Computed values

## cobalt triantimonide (Im-3)
DFT (r2SCAN) results
phonon free energy Fph(50 K): 29 meV per atom
phonon free energy Fph(100 K): 26 meV per atom
phonon free energy Fph(200 K): 6 meV per atom
phonon free energy Fph(298 K): -24 meV per atom
phonon free energy Fph(600 K): -161 meV per atom
phonon free energy Fph(1000 K): -401 meV per atom

## palladium sulfate (P42/m), at 300 K
DFT (r2SCAN) results
phonon frequency below which 50% of the heat is carried: 69 cm-1
phonon frequency below which 90% of the heat is carried: 158 cm-1

## SrGa2O4 (Ama2)
DFT (r2SCAN) results
remark: has imaginary modes
most imaginary phonon frequency: -49 cm-1
largest phonon frequency in the Brillouin zone: 802 cm-1
highest longitudinal-optic mode frequency at the Brillouin zone centre: 793 cm-1

## Hg2CdTeSe2 (Cmc21), electron carriers
HSE06 + SOC results
S (900 K, doping 1e+18 cm⁻³): -164 μV K⁻¹
S (900 K, doping 1e+19 cm⁻³): -113 μV K⁻¹